Calculated properties

orthorhombic IrCuZn<sub>6</sub> [Pmm2], neutral vacant Zn site (site 2 of 4), 32-atom cell, from the pure elements / PET-OMat-S (machine-learned potential) / formation energy 0.80 eV
orthorhombic ordered PbS<sub>0.125</sub>Se<sub>0.75</sub>Te<sub>0.125</sub> [Cmmm], neutral vacant Se site (site 2 of 2), 32-atom cell, from the pure elements / PET-OMat-S (machine-learned potential) / formation energy 2.21 eV